Calculated properties

CCSD(T)//ωB97X-D3(BJ) gives the bimolecular oxidative-addition reaction between CuI(g) and CH3CH2I(g) producing Cu(C2H5)I2(g) (remark: the same calculation in ωB97M-V missed its lab check on transition metals' reaction enthalpies; a species has a lower, rearranged form; the path may end in a higher isomer of the product; a species is a high-lying triplet, not what would really form) a reaction enthalpy ΔH_r (298 K) of 52.6 kJ/mol.

PBE0-D3(BJ)//ωB97X-D3(BJ) predicts that the gas-phase ligand exchange WOF4 + AlI3 → WOF3I + AlFI2 (remark: not checked against measurements) has a reaction enthalpy ΔH_r (298 K) of 7.8 kJ/mol.

PW6B95-D3(BJ)//ωB97X-D3(BJ) predicts that the gas-phase oxygen transfer Cu(acac) + N2O → CuO(acac) + N2 (acac: acetylacetonate) (remark: the same calculation in ωB97M-V missed its lab check on transition metals' reaction enthalpies) has a reaction enthalpy ΔH_r (298 K) of -45.6 kJ/mol.

ωB97M-V//ωB97X-D3(BJ) predicts that the bimolecular oxidative-addition reaction between RhCl(CO)(g) and H2S(g) producing RhH(SH)Cl(CO)(g) (remark: this method missed its lab check on transition metals' reaction enthalpies) has a reaction enthalpy ΔH_r (298 K) of -86.1 kJ/mol, a reaction free energy ΔG at 100 °C and 1 bar of -32.5 kJ/mol, a reaction free energy ΔG at 200 °C and 1 bar of -18.4 kJ/mol, a reaction free energy ΔG at 300 °C and 1 bar of -4.6 kJ/mol and a reaction free energy ΔG at 400 °C and 1 bar of 9.1 kJ/mol.